r2SCAN meta-GGA gives the Sr$_{21}$In$_8$Pb$_7$ (100) surface in Fm-3m (top layer Sr$_5$Pb$_5$, then 4 Sr) a work function φ of 3.02 eV.
r2SCAN meta-GGA gives the (0001) surface of Sc3Ru3Ge2B in P-62m (ending in Ru3Ge2 over Sc3B) a work function φ of 4.62 eV.
r2SCAN meta-GGA predicts that the (001) surface of Rh2CoSn in I4/mmm (ending in CoSn over 2 Rh) has a work function φ of 4.01 eV.
r2SCAN meta-GGA gives the beta-MgPd$_3$ (110) surface (top layer MgPd, then 2 Pd) a work function φ of 4.08 eV.
r2SCAN meta-GGA gives the C15 TmIr$_2$ (111) surface (top layer half a layer of Ir, then Tm) a work function φ of 3.14 eV.
r2SCAN meta-GGA gives the (001) surface of La2MgPt4Si3 in P-4m2 (ending in MgSi over Pt) a work function φ of 3.12 eV.
r2SCAN+rVV10 gives the (101) surface of AgGaTe2 in P-4m2 (ending in AgGa over Te) a work function φ of 4.54 eV.
r2SCAN+rVV10 predicts that the LaTe$_2$ (100) surface in P4/nmm (top layer LaTe$_2$, then LaTe$_2$) has a work function φ of 4.73 eV.
r2SCAN meta-GGA gives the Ni$_2$Pt (001) surface in C2/m (top layer half a layer of Ni, then Ni and Pt) a work function φ of 4.58 eV.
r2SCAN meta-GGA gives the La$_3$Cu$_4$P$_4$O$_2$ (101) surface in I4/mmm (top layer P, then Cu and La) a work function φ of 4.19 eV.
r2SCAN+rVV10 gives the (111) surface of SrCa2LaTe4 in P2/m (ending in SrCa2LaTe4 over SrCa2LaTe4) a work function φ of 2.65 eV.
r2SCAN meta-GGA gives the Sc$_3$O (10-10) surface in P6$_3$/mcm (top layer Sc, then Sc) a work function φ of 3.07 eV.
r2SCAN meta-GGA gives the (10-1) surface of MoMn2P12 in C2/c (ending in P over 3 P) a work function φ of 5.29 eV.
r2SCAN meta-GGA predicts that a (001)-oriented surface of Y-124 (Ba$_2$YCu$_4$O$_8$) (top layer Ba$_2$YO$_2$, then Cu$_4$O$_6$) has a work function φ of 1.52 eV.
r2SCAN meta-GGA gives the (0001) surface of Ti3O2 in R-3c (ending in O over 3 Ti) a work function φ of 4.46 eV.
r2SCAN meta-GGA gives the Hf$_2$VFe$_3$ (0001) surface in R-3m (top layer 3 Fe, then Hf) a work function φ of 4.48 eV.
r2SCAN meta-GGA predicts that the FeCo$_2$Ge$_2$ (001) surface in Pmma (top layer Ge, then 2 Co) has a work function φ of 4.63 eV.
r2SCAN meta-GGA gives the TiNiP (001) surface in Pnma (top layer Ni, then P) a work function φ of 4.47 eV.
r2SCAN meta-GGA gives the (100) surface of NiGaGe in F-43m (ending in half a plane of Ni over GaGe) a work function φ of 4.47 eV.
r2SCAN meta-GGA gives the (10-10) surface of Ag3O in P-31m (ending in O over 2 Ag) a work function φ of 4.98 eV.
r2SCAN meta-GGA gives the (10-11) surface of NbAs in P-6m2 (ending in Nb over As) a work function φ of 3.66 eV.
r2SCAN+rVV10 predicts that the (100) surface of Bi4As3S in Pm (ending in 2 Bi over S) has a work function φ of 3.92 eV.
r2SCAN+rVV10 predicts that the Cr$_4$GeTe$_8$ (110) surface in F-43m (top layer Te (out of CrTe$_2$), then CrTe (out of CrTe$_2$) and Cr$_2$GeTe$_4$) has a work function φ of 5.10 eV.
r2SCAN meta-GGA predicts that the ScAu$_2$In (100) surface in Fm-3m (top layer 2 Au, then ScIn) has a work function φ of 4.66 eV.
r2SCAN meta-GGA gives the NiSi$_2$ (201) surface in Cmce (top layer Si, then Ni$_2$Si$_2$) a work function φ of 4.80 eV. In experiments on NiSi2 (Fm-3m), the work function is 5.03 eV.
r2SCAN meta-GGA gives the Y$_6$Zn$_{23}$ (111) surface in Fm-3m (top layer 3 Zn, then Zn) a work function φ of 4.26 eV.
r2SCAN meta-GGA gives the Sc$_2$Nb (100) surface in C2/m (top layer Sc, then ScNb) a work function φ of 3.78 eV.
r2SCAN meta-GGA predicts that the La$_2$Mo$_2$O$_7$ (100) surface in Pnnm (top layer O, then O) has a work function φ of 4.75 eV.
r2SCAN+rVV10 gives the La$_4$PSe$_3$ (201) surface in Cmmm (top layer La, then La$_2$PSe$_3$) a work function φ of 2.39 eV.
r2SCAN meta-GGA predicts that the (001) surface of GaTi8N4 in I4/m (ending in GaTi8N4 over GaTi8N4) has a work function φ of 3.32 eV.
r2SCAN meta-GGA gives the antiperovskite Sc$_3$InN (110) surface (top layer half a layer of Sc, then ScInN) a work function φ of 2.79 eV.
r2SCAN meta-GGA predicts that the ThCr2Si2-type SrCo$_2$P$_2$ (101) surface (top layer P, then Co) has a work function φ of 4.37 eV.